DFT results

Compound  Space group  Theory  Remark  Density of states within about 0.4 eV of the Fermi level [states/eV per atom]
Ga7N6As  R3m  PBE  doubtful  0.118